Calculated properties

HSE06 gives K2GeSi (space group C2/c) a calculated energy band gap of 1.71 eV.